Formula & Space group & System & Method & Em(V_Ag) along the lowest-barrier path [eV] \\
\hline
Ag₃SbS₄ & Pmn2₁ & ion: Ag, by: vacancy, directions: 1 & r2SCAN (on a learned potential's structures, which DFT didn't relax again where its forces were small, with any size correction from that potential's own relaxations) & 0.39 \\